DFT results

Compound, Space group, Theory, Remark, Calculated E_gap [eV]
Ba3Sr4O7, R-3m, HSE06, -, 4.06
Sm2C3N6, #12, r2SCAN, 4f levels left out, 2.80
CaMgAsO4F, #15, evGW0, -, 8.20
BeCu3Mg2, #194, r2SCAN, -, 0.00